DFT results

Crystal	Symmetry	System	Theory	Volume [Å³ per atom]
W2Nb2CN	P3m1	-	HSE	13.0
PdNi2Ge4	R-3m	+4.5% biaxial strain in the (0001) plane	r²SCAN	16.2